Computed values

scandium trialuminide (110)/sodium tetrafluoroaluminate (010) by r2SCAN+rVV10 with HSE06 band edges (remark: this method failed a lab check: a barrier's change between two metals on one substrate) -> n-type Schottky barrier 1.75 eV, p-type Schottky barrier 7.55 eV
silver(111) on a fluorite-structured lead fluoride (111) substrate by r2SCAN+rVV10 with HSE06 band edges -> n-type Schottky barrier 2.26 eV
Au(001) on MgF2(110) (rutile structure) by r2SCAN+rVV10 with HSE06 band edges -> n-type Schottky barrier 3.35 eV
Pt on CdSe(10-10) by r2SCAN with HSE06 band edges (remark: this method failed a lab check: a barrier's change between two contacts on one III–V crystal; this method failed a lab check: a barrier's change between two nitrides or other such compounds on Si or Ge) -> n-type Schottky barrier 0.150 eV, p-type Schottky barrier 1.26 eV; vs lab value: Pt on CdSe: Schottky barrier for electrons 0.37 eV (300 K, n-type, highest reported value)
P-6m2 WC(10-10) on I4/mcm SrS2(112) by r2SCAN+rVV10 with HSE06 band edges (remark: this method failed a lab check: a barrier's change between two metals on one substrate) -> n-type Schottky barrier 1.10 eV, p-type Schottky barrier 1.27 eV
silver(100)/lithium sulfide (111) by r2SCAN+rVV10 with HSE06 band edges (remark: this method failed a lab check: a barrier's change between two metals on one substrate) -> n-type Schottky barrier 1.92 eV, p-type Schottky barrier 2.40 eV
titanium nitride (100)/silver gallium sulfide (101) by r2SCAN+rVV10 with HSE06 band edges (remark: this method failed a lab check: a barrier's change between two metals on one substrate) -> n-type Schottky barrier 0.478 eV, p-type Schottky barrier 1.79 eV
tantalum(110)/Ba$_2$ZnN$_2$(110) by r2SCAN+rVV10 with HSE06 band edges (remark: this method failed a lab check: a barrier's change between two metals on one substrate) -> n-type Schottky barrier -0.119 eV, p-type Schottky barrier 1.30 eV
rock-salt niobium nitride (100)/monoclinic HZO(001) [ferroelectric hafnia (100)] by r2SCAN+rVV10 with HSE06 band edges (remark: this method failed a lab check: a barrier's change between two metals on one substrate) -> n-type Schottky barrier 1.30 eV, p-type Schottky barrier 4.42 eV
CaSi on CdS(0001) by r2SCAN with HSE06 band edges (remark: this method failed a lab check: a barrier's change between two contacts on one III–V crystal; this method failed a lab check: a barrier's change between two nitrides or other such compounds on Si or Ge) -> n-type Schottky barrier -0.202 eV, p-type Schottky barrier 2.37 eV
Pm-3m AuZn(100) on F-43m CdS(110) by r2SCAN+rVV10 with HSE06 band edges (remark: this method failed a lab check: a barrier's change between two metals on one substrate) -> n-type Schottky barrier 0.326 eV, p-type Schottky barrier 1.78 eV
Pm-3m Ti3AlC(100) on F-43m ZnS(110) by r2SCAN+rVV10 with HSE06 band edges (remark: this method failed a lab check: a barrier's change between two metals on one substrate) -> n-type Schottky barrier 0.836 eV, p-type Schottky barrier 2.57 eV